DFT results

HSE06 run on near-interface O vacancy with added NH, for a-La2O3 on a-SiO2, 0.5 Å into the a-La2O3 from interface 1 (remark: one site in one model; a metastable level; the passivant doesn't stay bonded at the defect; includes a wider rearrangement of the stack; an unsure charge correction; its depth differs with its charge; this method missed its lab check) finished: transition level above valence band of amorphous La2O3 (+4/+3) = 1.22 eV
ωB97M-V//ωB97X-D3(BJ) run on the gas-phase dissociation Fe(CO)4(NMe3)⁺ → Fe(CO)3(NMe3) + CO⁺ (remark: not checked against measurements; the double hybrid and the other functionals disagree) finished: dissociation energy at 0 K = 8.86 eV
rev-vdW-DF2 run on α-cristobalite SiO2(101) with a single-silanol density of 4.9 nm⁻², band of the symmetric Si-C stretch of CH3 bonded to Si (mixed with the symmetric Si-O stretch of O bonded to two Si; motion of the slab's own bonds; one mode per cell) at the reacting site after the step O-H* + SiMe3(NC4H8) → O-SiMe2(NC4H8)* + CH4, simulation cell of 1.6 nm² (remark: not checked against measurements; the product may have lower forms; less sure, as it couples to atoms that were held) finished: infrared intensity (per cell, field normal to the surface) = 4.3 km/mol
ωB97M-V//ωB97X-D3(BJ) run on gaseous TePhCl, name: chloro(phenyl)tellurium finished: Te 5p share of the extra electron's orbital in the relaxed anion = 67 %, Cl 3p share of the extra electron's orbital in the relaxed anion = 27 %, root-mean-square radius of the extra electron's orbital in the relaxed anion = 2.1 Å
ωB97M(2) with measured sublimation enthalpies run on net deposition reaction PtF6 (g) + 3⁄2 CH3OH (g) -> Pt (s) + 3⁄2 CO (g) + 6 HF (g) (remark: the same calculation in ωB97M-V missed its lab check) finished: reaction enthalpy at 298 K = -9.30 eV
rev-vdW-DF2 on r2SCAN+rVV10 geometries run on hydrogenated amorphous silicon-carbon alloy (a-SiC:H) with 42 at.% H (model composition Si40C44H60), reaction Si-C + HCl → Si-Cl + H-C of one molecule with one Si-C bond, single typical site, bond length 1.92 Å, first shell of target Si: 4 C, of leaving C: 2 H and 2 Si, angles to the bond at C: 103°, 109°, 120° (remark: barely checked against measurements; the glass is a bond-switching model; probably about 0.2 eV too low, to judge by coupled cluster on molecules) finished: transition-state energy (relative to the free gas and the empty glass) = 2.72 eV, activation barrier (from the molecule's lowest state beside the bond) = 0.38 eV
r2SCAN run on amorphous In-Ga-Zn-O (In:Ga:Zn = 2:3:1), Zn atom (with a share of the trapped electrons; neighbours O at 1.89, 1.95 and 2.11 Å; nearest metal Ga at 2.45 Å; 1.95 Å from the defect) at an O vacancy (charge 0; the missing O was bonded to 1 In, 1 Ga and 2 Zn; nearest metals Ga at 1.3 Å, Zn at 1.8 Å, Zn at 1.9 Å, In at 2.4 Å and In at 3.3 Å) (remark: not checked against measurements; a learned potential made the glass; with the core hole its sign may differ) finished: initial-state Zn 1s binding-energy shift (relative to its element's mean in the defect-free film) = 0.89 eV, initial-state Zn 1s binding-energy shift (relative to the same atom without the defect) = 0.89 eV
HSE06 ΔSCF on r2SCAN+rVV10 geometries run on aminated monoclinic HfO2(001) (bridging NH2: 3.8 nm⁻², bridging OH: 3.8 nm⁻²), F atom (bonded to 2 Hf of the surface) of reacted MoF6 (split into F5Mo (on O) and F (on Hf)), surface coverage 0.95 nm⁻² (remark: its lab check passed, but had no case like this; the surface is metastable, as it has a lower form; other products may be lower) finished: core-level F 1s binding energy (from the vacuum level of the adsorbate-free surface, calibrated to one measured line) = 689.43 eV
DD-r2SCAN run on InGaZnO4 in #10, lithium–lithium complex (LiZn–LiZn), ordered cations, spin moment of 0 μB in the 0 charge state and 1 μB in the -1 charge state, with the -1 state in a metastable geometry finished: transition level above valence band (0/-1) = 1.16 eV, transition level below conduction band (0/-1) = 2.93 eV
HSE06 run on baddeleyite (ZrO2), tantalum–yttrium complex (TaZr–YZr), charge -1, spin 1/2, about C1 symmetry, nucleus: O with 1 Zr at 2.01 Å, 1 Ta at 2.03 Å and 1 Y at 2.29 Å, 2.03 Å from the atom with the most spin finished: net p spin on the atom (in its PAW sphere) = -0.001 electrons
PBE0-D3(BJ)/SMD//B3LYP-D4 with 12 explicit outer waters run on solution-phase equilibrium [Sn(C2H7O7P2)(H2O)3]⁺ ⇄ [Sn(C2H6O7P2)(H2O)2] + H⁺ + H2O (solvent: water), ligand, in any protonation state: 1-hydroxyethane-1,1-diphosphonate (remark: the same calculation in ωB97M-V/SMD missed its lab check; the method's mean absolute error on like measurements is 2.2 log units) finished: pKa at 25 °C = -2.2
harmonic transition-state theory on rev-vdW-DF2 run on SiHCl3* dissociation into SiHCl2* and Cl* on Si-terminated NbSi2(10-12) with 16.9 preadsorbed Nb atoms per nm², A = 1.53 nm² (remark: this method missed its lab check on clean surfaces' barriers; the surface itself rearranges; counts from the reactant's rearranged layer; the layer is metastable; the path may rise further; only an estimate, as no saddle converged; may be too fast, as any rise to the separated fragments isn't counted; a reactant or product has no intact minimum) finished: log10 of the reaction probability per collision from the gas (300 °C) = 0.0